Computed values

LAK predicts that PbAu₂SiSe₄ (space group No. 23) has a volume of 29.3 Å^3/atom.
r2SCAN predicts that ScTaMoIr (space group F-43m) (on the lattice of TiTaMoIr) has an average nearest-neighbour interatomic distance of 2.730 Å and a mean Sc-site bond distance (CN = 8) of 2.730 Å.
MS0 predicts that Hf₃NbN (space group No. 221) has a volume of 17.2 Å^3/atom.
HSE06 gives AlB₄N₅ (space group No. 82) a cell parameter a of 5.921 Å, a c of 3.778 Å, a ρ_calc of 3.516 g cm⁻³, an average nearest-neighbour interatomic distance of 1.591 Å, a minimum distance from N to its nearest neighbors of 1.561 Å and a distance from N to its farthest first-shell neighbor of 1.613 Å.
LDA predicts that Al₃S₄ (space group No. 12) has an E_f of -1.07 eV atom⁻¹.
MACE-MPA-0 (machine-learned potential) gives Cd₄PbTe₅ (space group No. 166) (under 3 GPa) a volume of 28.4 Å^3/atom.
PBEsol gives Pb2YSbO6 (space group Fm-3m) (on the lattice of Ba2YSbO6) a median energy of optical transitions of 5.572 eV.
r2SCAN gives ordered Ga₀.₂Al₀.₈P₀.₂As₀.₈ (space group No. 160) an E_f of -0.61 eV atom⁻¹.
r2SCAN0 predicts that BaZrSe₃ (space group No. 140) has a calculated E_g (direct) of 2.313 eV.
GAM predicts that Mo₂InC (space group No. 160) has an E_f of 0.19 eV atom⁻¹.
r2SCAN-L predicts that Ta₄Mo₃ (space group No. 191) has a volume of 17.6 Å^3/atom.
HSE06+D3(BJ) predicts that V2Pt2S6TeSe (space group P1) (spins alternating (001) planes) has a volume of 18.3 Å^3/atom.
PET-MAD-S 1.6 (machine-learned potential) gives Sr4Zn3Si (space group Pmm2) a Voigt–Reuss–Hill shear modulus of 17.05 GPa, an aggregate Young's modulus Y (VRH) of 42.72 GPa, a ν (Hill average) of 0.253, a polycrystalline longitudinal elastic wave velocity v_l of 3.632 km/s, a polycrystalline transverse sound velocity of 2.090 km/s and a Θ_D (elastic) of 221.0 K.
r2SCAN gives Cs₂Rb₂HgSb₂ (space group No. 166) a reciprocal of the direction-averaged inverse hole effective mass of 1.274 mₑ, a Voigt–Reuss–Hill shear modulus of 4.10 GPa, an aggregate Young's modulus Y (VRH) of 10.98 GPa, an elastic stiffness constant C11 of 17.90 GPa and an elastic stiffness constant C12 of 7.06 GPa.
HLE17 predicts that Rb₃SiTe₃ (space group No. 12) has a calculated E_g (direct) of 2.373 eV.
PBEsol+D3(BJ) gives rock-salt KH a Voigt–Reuss–Hill shear modulus of 12.46 GPa, an aggregate Young's modulus Y (VRH) of 30.02 GPa, an elastic stiffness constant C11 of 40.61 GPa, an elastic stiffness constant C12 of 5.12 GPa and an elastic stiffness constant C44 of 9.80 GPa.
PET-OMat-S (machine-learned potential) gives AuSnBi (space group No. 166) (remark: doubtful: it includes the strain energy of another functional's geometry) an E_f of 0.02 eV atom⁻¹.
r2SCAN gives Co₂PdSi₂ (space group No. 156) (fixed Co₂NiSi₂ cell) a magnetic moment of 0.28 μB/atom.
PET-OMAD-S (machine-learned potential) predicts that AgCd₂AlSe₄ (space group No. 8) has a bulk modulus B of 51 GPa.
mBEEF gives SiN₂ (space group No. 205) (+1.2% strain applied along the [001] axis) an elastic strain energy of 2.062 meV per atom and a uniaxial tensile stress (negative in compression) of 8.268 GPa.
PBEsol gives TaNbWMo (space group F-43m) (+1.5% uniaxial strain along [001]) a density of states within about 0.2 eV of the Fermi energy of 0.615 states/eV per atom, a mean Fermi velocity ⟨v_F⟩ of 7.649 10⁵ m/s, an elastic strain energy of 2.719 meV per atom and a uniaxial tensile stress (negative in compression) of 3.861 GPa.
GFN1-xTB (tight binding) predicts that WNb₂S₄Se₂ (space group No. 156) (biaxially strained by +1.5% in the (0001) plane) (remark: doubtful: it relaxed to a cell whose proportions differ from the given one's by over 8%) has a volume of 17.9 Å^3/atom.
SOGGA11 predicts that MnNi₅Cu₆ (space group No. 71) (under 3 GPa) has a magnetic moment of 0.39 μB/atom.
PET-OMat-S (machine-learned potential) predicts that SrCoCuZn (space group No. 160) has an E_f of 0.00 eV atom⁻¹.